Calculated properties

LDA gives BaIrRhO6 (space group P-31m) a magnetic moment of 0.00 μ_B/atom.
OFR2 gives Pt4NiCu5 (space group P4/mmm) a magnetic moment of 0.05 μ_B/atom.